crystal, space group, system, experiment, method, remark, result
TlTi6O4N4, P-1, -, -, DFT (r2SCAN), -, formation energy -2.30 eV/atom
MgAu2SnO4, Pnnm, -, -, hybrid DFT (HSE06), -, formation energy -1.31 eV/atom
Ba2NbSi2, Ibam, -, -, r²SCAN+rVV10, -, magnetic moment 0.00 μB/atom
Li4MoO5 (010) surface, P-1, -, -, r²SCAN+U, -, ionization potential 5.86 eV
Pt2GeSi, P21/c, (100) surface, -, DFT (r2SCAN), -, work function 4.76 eV
NaCd26Se26At, F-43m, -, -, hybrid DFT (HSE06), -, density 5.43 g/cm³; energy above competing phases 20 meV/atom
ordered InAs0.75P0.25, P-43m, -, -, r²SCAN+rVV10, -, volume 27.4 Å³/atom
BaCe(O2)3, Pm-3, -, -, DFT (r2SCAN), -, magnetic moment 0.00 μB/atom
Ba2GaSbO6, Fm-3m, -, -, DFT (r2SCAN), -, density 7.13 g/cm³; energy above competing phases -7 meV/atom; cohesive energy 5.07 eV/atom
ZrCu2Si2, Cmcm, -, -, DFT (r2SCAN), -, formation energy -0.41 eV/atom
ordered Mg0.9375Cd0.0625O, Cmmm, -, -, hybrid DFT (HSE06), -, formation energy -2.67 eV/atom
TlAt (010) surface, Cmcm, -, -, "HSE06, as a correction to r²SCAN+rVV10", about 0.4 eV more on a face of like energy, ionisation energy by HSE06 5.01 eV; electron affinity by HSE06 at the most stable face 3.09 eV
CoNi3Pt2, P2/m, -, -, DFT (r2SCAN), -, density 13.90 g/cm³; energy above competing phases 23 meV/atom; cohesive energy 5.10 eV/atom; states at Fermi level 0.76 per eV per atom
Sr2CdS3, Pnma, -, -, G0W0 with spin-orbit coupling, -, calculated band gap 3.87 eV
Ag31Cu15Hg2(PO4)16, P1, -, -, DFT (r2SCAN), -, volume 12.9 Å³/atom
BC2N, Cm, -, BC2N (phase not stated): band gap = 2.0 eV, hybrid DFT (HSE06), -, calculated band gap 1.97 eV
VWSn, P4/nmm, -, -, DFT (r2SCAN), -, formation energy 0.10 eV/atom
TaFeIr2Al2 (0001) surface, P-3m1, -, -, DFT (r2SCAN), -, work function 3.85 eV
Hg5Zr11N7, R3m, -, -, DFT (r2SCAN), -, shear modulus 69 GPa; Young's modulus 180 GPa
Zr4Co7Ga, R-3m, -, -, DFT (r2SCAN), the magnetic order is undecided, largest atomic moment 1.53 μB; magnetisation 0.00 T; size of the spin polarisation at Fermi level 0.00 %; lead of parallel spins over the best other order -2 meV per magnetic atom
SmEr3S6, P21/m, -, -, DFT (r2SCAN), 4f moments left out, magnetic moment 0.00 μB/atom
KCa7InSn6Te7O42, P3, -, -, r²SCAN+rVV10, -, magnetic moment 0.00 μB/atom
Zr7SnO16, P1, -, -, DFT (r2SCAN), -, bulk modulus 195 GPa
Ca16YCu31O64, P1, -, -, r²SCAN+U, -, density 5.01 g/cm³; energy above competing phases 14 meV/atom